First-principles data

Within transition-state theory on rev-vdW-DF2//r²SCAN+rVV10, MoO2Br2 adsorbed on a full inhibitor layer of bis(dimethylamino)dimethylsilane (bound by SiMe2(NMe2)2 + H* → SiC4H12N* + C2H7N; 2.1 per nm²) on a-SiO2 slab with 4.1 surface OH per nm² (simulation cell cross-section 1.45 nm²) (remark: not checked against measurements; one patch of a glass that a learned potential made; the slab has a lower form; with estimated vibrations) is found to have a Arrhenius activation energy of molecular desorption (400 °C) of 0.69 eV, a log10 of the rate constant of molecular desorption in s⁻¹ (250 °C) of 11.5 and a log10 of the rate constant of molecular desorption in s⁻¹ (400 °C) of 13.0.